Calculated properties

Within r²SCAN, ordered Sc0.4Al0.4Ga0.2N [No. 166] is found to have a calculated smallest valence-to-conduction band gap at the same k-point of 2.593 eV.